First-principles data

Q: What does r2SCAN+rVV10//rev-vdW-DF2 give for atomic H adsorbed on Ni-terminated δ-Ni2Si(100) (axes b < a < c) precovered with 9.6 SiCl per nm² (cell cross-section 1.05 nm^2) (remark: the same calculation in rev-vdW-DF2 missed its lab check on clean surfaces; an adsorbed state may be short-lived)?
A: The formation energy (against H2(g)) is 0.29 eV and the change in adsorption energy from the clean surface (positive if weaker) is 0.63 eV.

Q: What does rev-vdW-DF2 give for the band of the bend of OH bonded to two Al and Ru (mixed with the bend of OH bonded to two Al; the highest in wavenumber of 3 such; one mode per cell) at the reacting site after the step O-H* + Ru(EtCp)2 → O-Ru(EtCp)* + EtCpH on hydroxylated α-Al2O3(0001), with 15.3 bridging OH per nm² (1.4 nm² cell) (remark: not checked against measurements; the product may have lower forms)?
A: The infrared intensity (per cell, field normal to the surface) is 12 km/mol.

Task: estimate the LAK on r2SCAN geometries result for an O atom (bonded to 2 In and 1 Ga at 1.94 to 2.09 Å) in amorphous indium-gallium oxide (3:1 In:Ga) (defect-free, melt-quenched sample 7) (remark: such values missed their lab check; a learned potential made the glass).
Answer: quadrupole coupling C_Q of ¹⁷O 4.77 MHz

Task: estimate the PBEsol result for Nb self-diffusion along the Σ5 (310)[001] symmetric tilt grain boundary in bcc Nb (remark: the same calculation in r2SCAN missed its lab check).
Answer: activation energy including any defect formation (along [001]) 0.39 eV

Task: estimate the HSE06-D3(BJ)//r2SCAN+rVV10 result for the reaction NH3 → NH2* + H* (dissociative adsorption) on bare GaN(10-10) facet (periodic surface cell, 0.99 nm²) (remark: not checked against measurements).
Answer: adsorption energy before reaction (negative if bound) -1.62 eV, reaction energy (from the separated reactants to the product) -1.69 eV and reaction energy (from the separated reactants to the product, at the best site found) -2.11 eV

Task: estimate the PBE0-D3(BJ)/SMD//B3LYP-D4 with no outer waters result for the aqueous conversion of [Cd(H3SiO4)2(H2O)4] (octahedral, singlet, ligand bound by 2 O, protonated at O ×6) to [Cd(H3SiO4)2(H2O)3] (trigonal bipyramidal, singlet, ligand bound by 2 O, protonated at O ×6) (balanced by liquid water; ligand, in any protonation state: silicate) (remark: not checked against measurements).
Answer: standard Gibbs energy change at 25 °C 6.1 kJ/mol

Q: What does r2SCAN+rVV10 give for a surface W atom (bonded to 10 W, and to 3 C of the adsorbate; 0.1 Å above the adsorbate-free surface's top heavy atom) beside intact adsorbed (benzene)(1,3-cyclohexadiene)ruthenium on clean W(110) (θ = 0.88 nm⁻²) (remark: partly dissociated, with a bond stretched by over 18%)?
A: The shortest bond length W-W is 2.75 Å, the longest bond length W-W is 3.18 Å, the shortest bond length W-C (to the adsorbate) is 2.13 Å and the longest bond length W-C (to the adsorbate) is 2.49 Å.

Q: What does r2SCAN+rVV10 give for the bilayer of MoSSe (Se-Mo-S from the bottom) over MoSSe (S-Mo-Se from the bottom) along the sliding path from AbA BcB to AbA CaC (ε_biaxial = +2%, registry given bottom first, anions in caps) (remark: this method missed its lab check)?
A: The width of a shear domain wall (Frenkel-Kontorova model) is 3.97 nm.

Task: estimate the HSE06 (partly with r2SCAN force constants) + T-matrix and Boltzmann transport result for Cl on O's site in α-Ga2O3 (space group R-3c) (charge +1, no free-carrier scattering, averaged over directions) (remark: the same calculation in r2SCAN missed its lab check on dopants that give free carriers; the defect's scattering is probably a little low).
Answer: threshold defect concentration (lowering the lattice thermal conductivity at 300 K by 10%) 1.1e+20 cm⁻³

Q: What does HISS give for a P_{i} center in zinc blende indium phosphide (space group #216) (overall spin moment 1 μB when the defect charge is 0, 0 μB when it is -1) (remark: such values missed their lab check)?
A: The emission width at 0 K (hole capture at charge -1) is 0.14 eV.

Task: estimate the r2SCAN result for the Si_{Al}–V_{Al} complex in rhombohedral lanthanum aluminate (lowest-energy configuration for each charge state) (remark: rough, as the host's stress is far from linear; not checked against measurements).
Answer: lowest principal value of the elastic dipole (positive if it expands the crystal) (charge -2, Fermi level at the valence band top) 3.5 eV, middle principal value of the elastic dipole (positive if it expands the crystal) (charge -2, Fermi level at the valence band top) 4.4 eV and highest principal value of the elastic dipole (positive if it expands the crystal) (charge -2, Fermi level at the valence band top) 5.5 eV

Task: estimate the PBEsol on r2SCAN geometries result for vacancy-mediated migration of Ag in trigonal Ni2Al3 (space group #164) (on the Al sublattice, in a pair with one Al vacancy) (remark: not checked against measurements; an upper bound; activation energies built on it missed their lab check).
Answer: migration barrier (within the (001) plane) 0.91 eV, upper bound on the migration barrier (in all three dimensions) 1.66 eV and top of the highest hop in which the guest moves (above the lowest guest-vacancy pair) 0.91 eV

Task: estimate the rev-vdW-DF2 result for the WO2 adsorbate on a tetragonal WSi2(112) slab with Si termination and a pre-existing O adlayer of 12.1 atoms nm⁻² (cell cross-section 1.24 nm^2) (remark: this method missed its lab check on clean surfaces; the surface itself rearranges; the layer rearranges into a higher form than its reference, and a lower one may exist; an adsorbed state may be short-lived; may include a further rebuilding of the surface; the clean surface was searched harder than the layer).
Answer: change in adsorption energy from the clean surface (positive if weaker) 1.01 eV

Q: What does transition-state theory on RPBE with PBEsol's prefactor give for a single lead atom on the (111) face of palladium (remark: the same calculation in r2SCAN+rVV10 missed its lab check on barriers; the slab's magnetism may be an artefact; only a scale, as the barrier is under 3 kT)?
A: The rate per path of hopping in the easiest direction (250 °C) is 1.3e+11 s⁻¹ and the rate per path of hopping in the easiest direction (400 °C) is 2.2e+11 s⁻¹.

Q: What does rev-vdW-DF2 give for the band of the Hf-C stretch of CH3 bonded to Hf (mixed with the torsion of OH bonded to Si; one mode per cell) at the reacting site after the step O-H* + HfCp2Me2 → O-Hf(C5H5)2Me* + CH4 on (101)-oriented alpha-cristobalite SiO2 with 4.9 Q3 Si-OH surface sites per nm² (supercell cross-section 1.6 nm²) (remark: the product may have lower forms)?
A: The mean length of the stretching bonds is 2.274 Å.

Q: What does PBEsol give for cubic RuSi (ruthenium monosilicide) (space group #221) (fully relaxed (123)[11-1] shear deformation) (remark: not checked against measurements; in r2SCAN an instability sets in before the peak)?
A: The engineering shear strain at the peak stress is 24.5 %.

Task: estimate the PBEsol on HSE06 geometries result for the Al_{Zr}–N_{O} complex in monoclinic zirconia (charge -1, spin 1/2, on the O site with 3 Zr at a mean 2.09 Å, about C1 symmetry, nucleus: Zr with 6 O at 2.05 to 2.31 Å and 1 N at 2.22 Å, 2.22 Å from the atom with the most spin) (remark: this charge is never the stable one; the isotropic part is numerically unsure by about 3 MHz; the isotropic part lacks core polarization).
Answer: isotropic ⁹¹Zr hyperfine coupling a 12.3 MHz

Task: estimate the HSE06 on r2SCAN geometries result for a Zn atom (bonded to 4 O; 3.91 Å from the defect) at an O vacancy holding two H (charge +2; as one H on metal and a hydroxyl; the missing O was bonded to 4 Zn; nearest metals Zn at 1.7 Å, Zn at 2.0 Å, Zn at 2.2 Å, Zn at 2.6 Å and In at 3.1 Å) in amorphous indium-zinc oxide (1:5 In:Zn) (remark: such values missed their lab check; a learned potential made the glass; includes a lasting rearrangement of the glass).
Answer: quadrupole coupling C_Q of ⁶⁷Zn -13.9 MHz

Q: What does HSE06 give for an O vacancy near the interface of orthorhombic HfO2(100) on amorphous SiO2 (0.7 Å deep on the o-HfO2 side of interface 1, site bound to 2 Hf) (remark: one site in one model; this method missed its lab check)?
A: The transition level above valence band of orthorhombic HfO2 (+1/0) is 4.89 eV, the transition level below conduction band of orthorhombic HfO2 (+1/0) is 1.14 eV, the transition level above valence band of amorphous SiO2 (+1/0) is 5.46 eV and the transition level below conduction band of amorphous SiO2 (+1/0) is 2.02 eV.

Task: estimate the r2SCAN+rVV10//rev-vdW-DF2 result for the reaction SiCl4* → SiCl3* + Cl* on Si-terminated PtSi(011) (axes b < a < c) precovered with 3.8 CH3 per nm² (cell cross-section 1.58 nm^2) (remark: the same calculation in rev-vdW-DF2 missed its lab check on clean surfaces' barriers; the saddle is mainly another motion than the bond's breaking).
Answer: activation barrier from the adsorbed reactant 0.46 eV and energy of the transition state relative to the gas-phase reactant -0.02 eV

Q: What does LAK on r2SCAN geometries give for an In atom (bonded to 6 O at 2.05 to 2.30 Å) in amorphous indium-gallium oxide (1:2 In:Ga) (defect-free, melt-quenched sample 6) (remark: such values missed their lab check, which had only other elements; a learned potential made the glass)?
A: The quadrupole coupling C_Q of ¹¹⁵In is -199 MHz.

Q: What does RPBE on rescaled r2SCAN geometries give for the B-H pair (interstitial B and interstitial H) in cubic Mo (molybdenum) (space group #229) (pair at 2.51 Å in a cell of 108 lattice sites, bridged by 2 host atoms, 6 Mo in the first shell of B, 4 in that of H) (remark: not checked against measurements)?
A: The binding energy (positive if they attract) is 0.066 eV.

Task: estimate the B2GP-PLYP-D3(BJ)//ωB97X-D3(BJ) result for the gas-phase dissociative ionization e⁻ + SeMe(tBu) → SeMe + tBu⁺ + 2 e⁻ (remark: not checked against measurements).
Answer: thermochemical threshold energy at 0 K 9.15 eV

Task: estimate the HSE06-D3(BJ)//r2SCAN+rVV10 result for the etch step (*O)2(*SiF)SiF + F(g) → (*O)2SiF2 + *SiF• (F• breaking the Si-Si dimer bond; O inserted in two of its back bonds) on dimer-reconstructed Si(100)-(2×1) surface with each dimer atom capped by one F (1.18 nm^2 surface supercell) (remark: not checked against measurements).
Answer: reaction energy (from the separated reactants to the product) -4.19 eV

Task: estimate the r2SCAN result for N diffusing along the Σ11 (113)[1-10] STGB of fcc Au (remark: this method missed its lab check).
Answer: energy of the substitutional N above the most stable state of N there 0.23 eV and energy of the interstitial N above the most stable state of N there 0.00 eV

Task: estimate the LAK on r2SCAN geometries result for a Zn atom (bonded to 5 O; to 4 O without the defect; 2.34 Å from the defect) at interstitial H (charge -1; as a hydroxyl; nearest metals Zn at 2.3 Å, Zn at 2.4 Å, In at 2.6 Å, Ga at 2.6 Å and Ga at 2.7 Å) in amorphous In-Ga-Zn-O (In:Ga:Zn = 2:3:1) (remark: such values missed their lab check; a learned potential made the glass; metals trap two of the electrons, and in HSE06 such forms are almost never as stable as charge +1; includes a lasting rearrangement of the glass).
Answer: quadrupole coupling C_Q of ⁶⁷Zn -9.0 MHz

Task: estimate the RPBE on r2SCAN geometries result for Mo migration by the vacancy mechanism in Hf (space group P63/mmc) (on Hf's site, paired with a vacancy of Hf) (remark: the same calculation in r2SCAN missed its lab check on differences between solutes).
Answer: activation energy of diffusion with equilibrium vacancies 2.73 eV and activation energy of diffusion at a fixed vacancy concentration 0.49 eV

Task: estimate the r2SCAN ΔSCF result for an O atom (neighbours Zn at 2.03 Å (which has 4 O), In at 2.11 Å (6 O), Ga at 2.15 Å (5 O), In at 2.31 Å (4 O), Zn at 2.45 Å (5 O); 3.26 Å from the defect) at an O vacancy holding one H (charge -1; as H on metal; the missing O was bonded to 1 In, 1 Ga and 2 Zn; nearest metals In at 2.0 Å, Zn at 2.0 Å, Zn at 2.1 Å, Ga at 2.2 Å and Zn at 3.4 Å) in amorphous In-Ga-Zn-O (In:Ga:Zn = 1:1:2) (remark: not checked against measurements; a learned potential made the glass; metals trap two of the electrons, and in HSE06 such forms are almost never as stable as charge +1; without the cell's charged background, about 0.2 eV higher per unit of positive charge).
Answer: core-level O 1s binding-energy shift (relative to its element's mean in the defect-free film) -0.89 eV

Task: estimate the r2SCAN+rVV10 on rescaled r2SCAN geometries result for a P_{i} center in tetragonal TiAlN2 (space group #141) (P_N plus the kicked-out N atom, p_PH3 = p_H2 = 1 bar, competing compounds not considered) (remark: not checked against measurements; the small cell strains the interstitial, raising its energy).
Answer: log10 of the solubility in P atoms per host atom (100 °C) -101.0, log10 of the solubility in P atoms per host atom (400 °C) -55.8 and log10 of the solubility in P atoms per host atom (800 °C) -34.7

Task: estimate the TASK result for a silicon dangling bond bonded to three N with As substituted for the silicon atom, near the interface of Si3N4 on the polar faces of Al0.25Ga0.75N (N-face (000-1) Al0.25Ga0.75N/a-Si3N4 interface 2, 1.0 Å into the Si3N4) (remark: one site in one model; shallow levels aren't counted; includes a wider rearrangement of the stack).
Answer: stable charge with the Fermi level at the VBM of Al0.25Ga0.75N 1 e and stable charge with the Fermi level at the CBM of Al0.25Ga0.75N -2 e

Task: estimate the harmonic transition-state theory on RPBE//rev-vdW-DF2 result for the surface reaction SiHN(CH3)2(a) → N(CH3)2(a) + SiH(a) on (Sc,Si)-terminated ScSi(010) in the c < a < b axis convention.
Answer: log10 of the forward rate constant in s⁻¹ (200 °C) 11.3, log10 of the forward rate constant in s⁻¹ (300 °C) 11.7, log10 of the forward rate constant in s⁻¹ (400 °C) 12.0 and log10 of the backward rate constant in s⁻¹ (300 °C, per site at unit coverages) 5.4

Task: estimate the RPBE result for lateral In diffusion within the coincidence-lattice interface of Ir(111) on Ti-terminated TiN(111) (16:13 coincidence cell, rotation angle 13.9°, TiN strained by 0.8% and 0.8%) (remark: the same calculation in r2SCAN missed its lab check; an idealized interface; metastable, as the host can rebuild around the defect).
Answer: migration barrier of the pair of substitutional In and a vacancy on Ir sites (along [-101]) 2.37 eV and migration barrier of the pair of substitutional In and a vacancy on Ir sites (along [1-21]) 2.37 eV